First-principles data

Crystal  Symmetry  Case  Functional  Remark  Result
B2 RuTa  Pm$\bar{3}$m  under 3 GPa pressure  LDA  -  density of states within about 0.2 eV of the Fermi level 1.469 states/eV per atom; mean Fermi velocity 3.656 10⁵ m/s
CsCl-type RhIn  Pm-3m  +1% biaxial strain in the (110) plane  r²SCAN  -  density of states within about 0.2 eV of the Fermi level 0.559 states/eV per atom; mean Fermi velocity 4.011 10⁵ m/s; energy relative to the unstrained cell 1.753 meV/atom; mean in-plane stress, positive in tension 2.030 GPa
AlTa$_{5}$  Cmmm  +1.5% strain applied along the [010] axis  LDA  -  density of states within about 0.2 eV of the Fermi level 0.964 states/eV per atom
Re$_{3}$TaTi  Fmm2  ε$_{biax}$ = -3.6% in the (001) plane  PBEsol  -  density of states within about 0.2 eV of the Fermi level 0.605 states/eV per atom; energy relative to the unstrained cell 66.00 meV/atom; mean in-plane stress, positive in tension -20.66 GPa
Co$_{2}$Ga$_{2}$HfIr$_{2}$Ti  P$\bar{4}$m2  -  LDA  doubtful: it relaxed to a cell whose proportions differ from the given one's by over 8%  density of states within about 0.2 eV of the Fermi level 0.308 states/eV per atom; largest spin moment on one atom 0.000 μB
Al$_{4}$NbRu$_{5}$  P4/mmm  under 1.5 GPa pressure  LAK  -  density of states within about 0.2 eV of the Fermi level 0.554 states/eV per atom
AgBaIn$_{6}$  P4/mmm  -  LDA  -  density of states within about 0.2 eV of the Fermi level 0.272 states/eV per atom
GaTi$_{6}$Zn  Pm$\bar{3}$  ε$_{biax}$ = +4.5% in the (001) plane  PBEsol  -  density of states within about 0.2 eV of the Fermi level 1.058 states/eV per atom; energy relative to the unstrained cell 45.15 meV/atom; mean in-plane stress, positive in tension 10.16 GPa
AlRe$_{5}$  Cmmm  -  AM05  -  density of states within about 0.2 eV of the Fermi level 0.957 states/eV per atom
EuAgAl3  I4mm  -  r²SCAN  -  density of states within about 0.2 eV of the Fermi level 0.984 states/eV per atom; spin polarisation near the Fermi level 63.62 %; shear modulus (Hill average) 39.03 GPa; Young's modulus (Hill average) 98.57 GPa; elastic constant C11 121.9 GPa; elastic constant C12 26.82 GPa
GaMn$_{2}$Mo  Fm$\bar{3}$m  -  HSE06  doubtful  density of states within about 0.2 eV of the Fermi level 0.368 states/eV per atom; spin polarisation near the Fermi level -30.94 %; largest spin moment on one atom 3.855 μB
Ni$_{7}$Ta  C2/m  -  WC  -  density of states within about 0.2 eV of the Fermi level 1.304 states/eV per atom; spin polarisation near the Fermi level -20.72 %; largest spin moment on one atom 0.240 μB
Ge$_{2}$NiRuSr  I$\bar{4}$m2  ε$_{biax}$ = +0.8% in the (100) plane  SCAN  -  density of states within about 0.2 eV of the Fermi level 0.320 states/eV per atom
PtSn$_{2}$Te$_{6}$  P$\bar{3}$m1  ε$_{biax}$ = -3.6% in the (10$\bar{1}$0) plane  rev-vdW-DF2  -  density of states within about 0.2 eV of the Fermi level 0.509 states/eV per atom; mean in-plane stress, positive in tension -2.543 GPa
Hf$_{2}$RhV$_{3}$  R$\bar{3}$m  ε$_{biax}$ = +1% in the (0001) plane, all other strains zero  HSE06  -  density of states within about 0.2 eV of the Fermi level 0.270 states/eV per atom; energy relative to the unstrained cell 3.955 meV/atom; mean in-plane stress, positive in tension 3.913 GPa
OsRuZr$_{8}$  P$\bar{1}$  -1.6% strain applied along the [001] axis  PBEsol  -  density of states within about 0.2 eV of the Fermi level 1.034 states/eV per atom; energy relative to the unstrained cell 2.845 meV/atom; uniaxial stress, positive in tension -2.956 GPa
Mn2CuCd  F-43m  on the lattice of Mn2CuIn  LDA  -  density of states within about 0.2 eV of the Fermi level 0.956 states/eV per atom; mean Fermi velocity 2.509 10⁵ m/s; spin polarisation near the Fermi level 0.98 %; largest spin moment on one atom 3.101 μB
CrO$_{3}$W  R$\bar{3}$c  -  SCAN  -  density of states within about 0.2 eV of the Fermi level 0.589 states/eV per atom; spin polarisation near the Fermi level 17.28 %; largest spin moment on one atom 4.074 μB
N$_{2}$TiV  R$\bar{3}$m  -  r²SCAN  -  density of states within about 0.2 eV of the Fermi level 0.531 states/eV per atom; mean Fermi velocity 4.718 10⁵ m/s
Au$_{3}$Cu$_{3}$Pt$_{2}$  P2/m  -  PBEsol  -  density of states within about 0.2 eV of the Fermi level 0.393 states/eV per atom
1T-vanadium ditelluride  -  -  TM  -  density of states within about 0.2 eV of the Fermi level 0.757 states/eV per atom; mean Fermi velocity 2.327 10⁵ m/s; spin polarisation near the Fermi level 52.96 %; largest spin moment on one atom 1.197 μB
AlMg$_{8}$  I4/mmm  -  HSE06  -  density of states within about 0.2 eV of the Fermi level 0.335 states/eV per atom
MoReS$_{4}$  -  atomically thin sheet  LDA  -  density of states within about 0.2 eV of the Fermi level 0.587 states/eV per atom
B2 ruthenium aluminide  Pm$\bar{3}$m  ε$_{biax}$ = +1.6% in the (110) plane  LAK  -  density of states within about 0.2 eV of the Fermi level 0.787 states/eV per atom; mean Fermi velocity 5.588 10⁵ m/s; energy relative to the unstrained cell 7.219 meV/atom; mean in-plane stress, positive in tension 5.847 GPa